First-principles data

| compound | symmetry | case | functional | surface energy [J/m2] |
|---|---|---|---|---|
| YCu$_2$Si$_2$(100) surface | I4/mmm | slab thickness = 3.9 Å | r2SCAN+SOC | 1.70 |